Computed values

compound & space group & system & method & remark & formation energy [eV/atom] & observed \\
\hline
Al$_{2}$Rh & Fm$\bar{3}$m & - & MACE-MPA-0 (machine-learned potential) & - & -0.68 & - \\
Ba2SrBi2 & P-3m1 & - & DFT-r2SCAN & - & -1.11 & - \\
FeMn$_{3}$Nb$_{4}$ & Pmmm & - & DFT-r2SCAN & doubtful: it includes the strain energy of another functional's geometry & 0.04 & - \\
BiNaSrZn & F$\bar{4}$3m & - & RPA@r²SCAN & - & -0.51 & - \\
S$_{4}$Se$_{3}$Sn$_{2}$TeZr$_{2}$ & P3m1 & superlattice period 2 + 2 & HSE06+D3(BJ) & doubtful: it includes the strain energy of another functional's geometry & -1.03 & - \\
Ir$_{3}$Nb & P6$_{3}$/mmc & - & DFT-HSE06 & doubtful: it includes the strain energy of another functional's geometry & -0.80 & - \\
HfIn$_{3}$ & I4/mmm & - & PET-OMat-S (machine-learned potential) & - & -0.08 & - \\
AlFeMn$_{2}$ & P4/mmm & - & DFT-PBEsol & - & -0.08 & - \\
NbO$_{4}$Ru & Cmmm & superlattice period 1 + 1 & SCAN+rVV10 & doubtful: it includes the strain energy of another functional's geometry & -2.14 & - \\
Sc$_{2}$Se$_{3}$ (scandium(III) selenide) & - & sheet & WC & doubtful: it includes the strain energy of another functional's geometry & -1.68 & - \\
Nb$_{5}$RuSi$_{2}$ & P$\bar{4}$m2 & - & DFT-PBEsol & - & -0.52 & - \\
AuBi$_{2}$CuSr$_{4}$ & P4/mmm & superlattice period 1 + 1 & DFT-PBEsol & - & -0.65 & - \\
Ga$_{2}$La$_{2}$N$_{2}$PdPt & P2$_{1}$/m & superlattice period 2 + 2 & BEEF-vdW & - & -0.95 & - \\
AgAlBrGaS$_{3}$ & Pm & superlattice period 2 + 2 & MS2 & doubtful: it includes the strain energy of another functional's geometry & -0.81 & - \\
InSb$_{2}$Te$_{4}$ & - & sheet & MACE-MPA-0 (machine-learned potential) & doubtful: it includes the strain energy of another functional's geometry & -0.20 & - \\
LaLuO$_{3}$ (lanthanum lutetium oxide) & P2/m & superlattice period 1 + 1 & DFT-HSE06 & - & -3.51 & - \\
Bi1 Cd2 Cs1 Rb1 Sb1 & #28 & 2/2 SL & DFT-r2SCAN & - & -0.47 & - \\
Rb4CuAgP2 & Amm2 & 2 + 2 superlattice & DFT-HSE06 & - & -0.33 & - \\
CuHfRu$_{2}$ & P4/mmm & - & DFT-PBEsol & - & -0.19 & - \\
HfZrTi2Ir2 & Imm2 & 1 + 1 superlattice & PET-OMat-S (machine-learned potential) & - & -0.77 & - \\
AgLaPdPtAl2 & P2/c & 2 + 2 superlattice & N12 & - & -0.74 & - \\
Ag$_{3}$Al$_{2}$Cu$_{3}$ & Pmm2 & superlattice period 1 + 1 & DFT-r2SCAN & - & -0.03 & - \\
L12 GeNi$_{3}$ & - & - & SCAN+rVV10 & doubtful: it includes the strain energy of another functional's geometry & -0.31 & formation enthalpy = -117 kJ/mol \\
PSbZn & R3m & - & DFT (LDA) & - & 0.21 & - \\